DFT results

hybrid DFT (HSE06) predicts that Sc2Ti2WAl3 [I-4m2] has a density of states within about 0.2 eV of the Fermi level of 0.409 states/eV per atom.
DFT (LDA) gives TaTi2Se4Te2 [P3m1] (+2% biaxial strain in the (0001) plane) (remark: doubtful: the average over energy may be far from the value at the Fermi level itself, and can even change the other way) a density of states within about 0.2 eV of the Fermi level of 0.922 states/eV per atom.
hybrid DFT (HSE06) gives Ag2In5 [#12] (constrained to the Cu2In5 lattice) a density of states within about 0.2 eV of the Fermi level of 0.332 states/eV per atom.
OFR2 predicts that LaRuAl [#12] has a density of states within about 0.2 eV of the Fermi level of 0.624 states/eV per atom.
DFT (LDA) gives CoPd5Si3 [#119] a density of states within about 0.2 eV of the Fermi level of 0.338 states/eV per atom.
DFT (r2SCAN) gives Pd2CuGe [#225] a density of states within about 0.2 eV of the Fermi level of 0.414 states/eV per atom and a mean Fermi velocity of 8.023 10⁵ m/s.
MS1 gives Mo2N (dimolybdenum nitride) [#141] (+2.4% strain applied along the [110] axis) a density of states within about 0.2 eV of the Fermi level of 0.658 states/eV per atom, an energy relative to the unstrained cell of 8.008 meV/atom and a uniaxial stress, positive in tension of 9.191 GPa.
rev-vdW-DF2 gives V2MoS4Se2 [#187] (constrained to the W2MoS4Se2 lattice) a density of states within about 0.2 eV of the Fermi level of 0.458 states/eV per atom, a spin polarisation near the Fermi level of -40.17 % and a largest spin moment on one atom of 0.744 μB.
TM predicts that Mg2ZrCu [#139] has a density of states within about 0.2 eV of the Fermi level of 0.483 states/eV per atom.
DFT (LDA) gives FeCd2Al3Ga3 [#189] a density of states within about 0.2 eV of the Fermi level of 0.530 states/eV per atom, a spin polarisation near the Fermi level of -5.27 % and a largest spin moment on one atom of 0.298 μB.
WC gives ZnSb2 [#164] a density of states within about 0.2 eV of the Fermi level of 0.420 states/eV per atom and a mean Fermi velocity of 8.736 10⁵ m/s.
DFT (r2SCAN) gives Mn2Ta5 [I4/mmm] a density of states within about 0.2 eV of the Fermi level of 0.973 states/eV per atom, a spin polarisation near the Fermi level of -11.33 % and a largest spin moment on one atom of 3.426 μB.